| formula | symmetry | system | functional | surface energy [J/m2] |
|---|---|---|---|---|
| Ti4C3N(01-12) surface | R-3m, No. 166 | top layer half a layer of CN, then 2 Ti | r2SCAN | 3.08 |
| YCrSeO6(10-12) surface | P-31c, No. 163 | top layer O, then 2 O, O, CrSe and 2 O | r2SCAN+U | 1.20 |
| AgCuIn2Se4(101) surface | I-42m, No. 121 | top layer half a layer of Ag, then Se | r2SCAN+rVV10 | 0.69 |
| B2 ScRh(111) surface | Pm-3m, No. 221 | top layer half a layer of Rh, then Sc | r2SCAN | 2.01 |
| palladous nitrate(001) surface | P21/c, No. 14 | top layer O, then O | r2SCAN+rVV10 | 0.35 |
| Y6AsP2Te3 | C2/m | (001) surface, ending in half a plane of Te over 3 Y | r2SCAN+rVV10 | 1.17 |
| rock-salt lanthanum monoselenide(110) surface | Fm-3m, No. 225 | top layer half a layer of LaSe, then LaSe | r2SCAN+rVV10 | 1.04 |
| Hf2Pt3(110) surface | I4/mmm, No. 139 | top layer Hf2Pt3, then Hf2Pt3 | r2SCAN | 1.64 |
| La3Cu4P4O2 | I4/mmm | (101) surface, ending in half a plane of La over Cu | r2SCAN | 1.10 |
| EuAgP(0001) surface | P63/mmc, No. 194 | top layer half a layer of Eu, then AgP | r2SCAN | 0.96 |
| La2ZrS5(100) surface | Pnma, No. 62 | top layer S, then S and 2 La | r2SCAN | 0.91 |
| Hf3B4(011) surface | Immm, No. 71 | top layer half a layer of Hf, then Hf and B | r2SCAN | 3.55 |